First-principles data

## Y,Ta-codoped polar orthorhombic HfO2 (Pca2₁) with 6.25% Y and 6.25% Ta on the cation sites, stress-free, one quasi-random Hf28Y2Ta2O64 cell, lowest unconstrained path found for polarization reversal in 32 formula units
r²SCAN+rVV10 results
volume per cation at the transition state: 33.06 Å3
computed bandgap energy (at the transition state): 4.16 eV